Cu (Fm-3m), W-B pair (W on Cu's site and interstitial B), 108-site supercell, 4.12 Å apart, sharing 1 host neighbour, B beside 6 Cu by r2SCAN meta-GGA → minimum B-Cu distance 1.91 Å